O_i near the SiO2/Si3N4 interface, 1.9 Å into the amorphous SiO2 from interface 1, bonded to 2 Si at charge +2, bonded to 2 Si at charge -2 by r2SCAN (remark: one site in one model; includes a wider rearrangement of the stack; the defect moves or rebonds away from this site; the same calculation in HSE06 missed its lab check) -> trap energy E_T − E_V for the 0/-2 transition, with respect to the a-Si3N4 valence band 1.59 eV